Calculated properties

Formula	Space group	Functional	Result
Y2Fe3Al	R-3m	r²SCAN	ΔH_f -0.12 eV/atom
PtSn2O6	P42/mnm	r²SCAN	bulk elastic modulus 224 GPa
Sc₇As₄Te₃	R-3m, #166	GGA-PBEsol	ΔH_f -1.41 eV/atom
alpha-CF₄	C2/c, #15	HSE	calculated band gap 11.82 eV